| Compound | Symmetry | Case | Method | Remark | Result |
|---|---|---|---|---|---|
| Au-Cu compound Au5Cu2 | #15 | (001)-oriented surface, 10.9 Å thick film | PBEsol | doubtful: the cells may differ in a second way, such as a distortion that only some of them made, so their differences needn't come from the stated change | average DOS within approximately ±0.2 eV of the Fermi level 0.277 states/eV per atom |
| TaTe2Br2 (110) surface | #12 | 11.1 Å thick film | PBEsol | - | average DOS within approximately ±0.2 eV of the Fermi level 0.456 states/eV per atom |
| Ta-Zn compound TaZn3 | #194 | (0001)-oriented surface, 6.7 Å thick film | r²SCAN+SOC | - | average DOS within approximately ±0.2 eV of the Fermi level 0.911 states/eV per atom |
| Sc3AuAl2 | P4/mmm | (110) surface, 9.6 Å film | PBEsol | - | average DOS within approximately ±0.2 eV of the Fermi level 0.895 states/eV per atom |
| inverse Heusler Mn2CoGe (110) surface | - | 4.0 Å thick film | vdW-DF-cx | - | average DOS within approximately ±0.2 eV of the Fermi level 0.771 states/eV per atom; maximum local spin moment 3.809 μB |
| Cu-Zn-Ga compound CuZn3Ga | #63 | (010)-oriented surface, 11.5 Å thick film | HISS | doubtful | average DOS within approximately ±0.2 eV of the Fermi level 0.243 states/eV per atom |
| Sc6SiSe5 | - | slab model of the (010) surface, film thickness ~12 Å, {110}-oriented with respect to the parent cubic axes | PBEsol | - | average DOS within approximately ±0.2 eV of the Fermi level 0.606 states/eV per atom |
| Ti-Ta-Al compound Ti2TaAl3 | #65 | (010)-oriented surface, 17.8 Å thick film | HISS | - | average DOS within approximately ±0.2 eV of the Fermi level 0.419 states/eV per atom |
| Zr-Mo compound Zr5Mo | #123 | (101)-oriented surface, 12.7 Å thick film | PBEsol | doubtful: the cells may differ in a second way, such as a distortion that only some of them made, so their differences needn't come from the stated change | average DOS within approximately ±0.2 eV of the Fermi level 1.277 states/eV per atom |
| Ag6Al | C2/m | (001) surface, 6.3 Å film | vdW-DF2 | - | average DOS within approximately ±0.2 eV of the Fermi level 0.279 states/eV per atom |
| Ti-Ni-Cu-Al compound Ti2Ni2CuAl5 | #127 | (100)-oriented surface, 17.4 Å thick film | r2SCAN | - | average DOS within approximately ±0.2 eV of the Fermi level 0.458 states/eV per atom |
| scandium hafnium tin carbide (Sc3HfSn2C2) | #156 | - | optB88-vdW | - | average DOS within approximately ±0.2 eV of the Fermi level 0.349 states/eV per atom |